Compound, Theory, Mean Bader basin volume V_Bader of As [Å³], Mean Bader basin volume V_Bader of S [Å³]
uzonite (tetraarsenic pentasulfide), r2SCAN+rVV10, 22.2, 27.6